Simulation summary

[PET-OMAD-S (machine-learned potential)] InNbPt2 (P4/mmm): lowest optical phonon at the zone centre (negative if imaginary) = 76.89 cm⁻¹
[LDA] orthorhombic Cl (Cmce), under 6 GPa: lowest optical phonon at the zone centre (negative if imaginary) = 64.61 cm⁻¹
[PET-MAD-S 1.6+D3(BJ) (machine-learned potential)] AsAt3 (R-3): lowest optical phonon at the zone centre (negative if imaginary) = 26.99 cm⁻¹
[PET-OMAD-S (machine-learned potential)] trigonal Sn3SeTe2 (P-3m1), under uniaxial strain of +1% in the [0001] direction, other dimensions fixed: lowest optical phonon at the zone centre (negative if imaginary) = 22.36 cm⁻¹
[PBEsol] monoclinic La4AlSbSe2 (P2/m): lowest optical phonon at the zone centre (negative if imaginary) = 64.82 cm⁻¹
[PBEsol] orthorhombic Sr4Ni3As (Pmm2): lowest optical phonon at the zone centre (negative if imaginary) = 43.28 cm⁻¹
[PBEsol] tetragonal CoNi2In3 (P4/mmm): lowest optical phonon at the zone centre (negative if imaginary) = 87.77 cm⁻¹
[LDA] tetragonal Pt5AuP (P4/mmm): lowest optical phonon at the zone centre (negative if imaginary) = 57.37 cm⁻¹
[r2SCAN] Si4Ge3Sn (Pmm2), +4.5% biaxial strain in the (010) plane, other dimensions held: lowest optical phonon at the zone centre (negative if imaginary) = 80.77 cm⁻¹
[HSE06] Nb4Mn (I4/m): lowest optical phonon at the zone centre (negative if imaginary) = 151.1 cm⁻¹
[rVV10] monoclinic C4H11NO2 (P21/c), under 4.5 GPa: lowest optical phonon at the zone centre (negative if imaginary) = 87.56 cm⁻¹
[PET-OMat-S (machine-learned potential)] MnNbO3 (R-3c): lowest optical phonon at the zone centre (negative if imaginary) = -97.31 cm⁻¹
[PET-MAD-S 1.6 (machine-learned potential)] V4GaSi (P4/mmm): lowest optical phonon at the zone centre (negative if imaginary) = 147.3 cm⁻¹
[PET-OMat-S (machine-learned potential)] trigonal Pb3Cu2Zn2P4 (P-3m1): lowest optical phonon at the zone centre (negative if imaginary) = 23.55 cm⁻¹
[MACE-MPA-0 (machine-learned potential)] MoP2 (Pa-3): lowest optical phonon at the zone centre (negative if imaginary) = -154.7 cm⁻¹
[MACE-MPA-0 (machine-learned potential)] hexagonal Ru7Pt (P-6m2): lowest optical phonon at the zone centre (negative if imaginary) = 59.26 cm⁻¹
[MACE-MPA-0+D3(BJ) (machine-learned potential)] monoclinic AgAuAl2O4 (C2): lowest optical phonon at the zone centre (negative if imaginary) = 63.60 cm⁻¹
[PET-OMat-S (machine-learned potential)] orthorhombic MgSnPBi (I212121): lowest optical phonon at the zone centre (negative if imaginary) = 54.36 cm⁻¹
[SevenNet-l3i5+D3(BJ) (machine-learned potential)] monoclinic CdAl2O4 (P21/m): lowest optical phonon at the zone centre (negative if imaginary) = 57.39 cm⁻¹
[PET-OMat-S+D3(BJ) (machine-learned potential)] hexagonal SrNiO3: lowest optical phonon at the zone centre (negative if imaginary) = -37.76 cm⁻¹
[PET-OMat-S (machine-learned potential)] orthorhombic Co5Ga6 (Immm): lowest optical phonon at the zone centre (negative if imaginary) = 102.0 cm⁻¹
[SevenNet-0 (machine-learned potential)] cubic NbNi2Si (Fm-3m): lowest optical phonon at the zone centre (negative if imaginary) = 62.12 cm⁻¹
[MACE-MPA-0 (machine-learned potential)] Co6RuNi (Pmm2): lowest optical phonon at the zone centre (negative if imaginary) = 106.2 cm⁻¹
[r2SCAN] tetragonal ordered AlP0.5As0.5 (P-4m2), constrained to the Ga2PAs lattice: lowest optical phonon at the zone centre (negative if imaginary) = 93.86 cm⁻¹